DFT results

Task: estimate the GGA-PBEsol result for SrAl2Sb2 in No. 166.
Answer: mean atomic volume 30 Å³/atom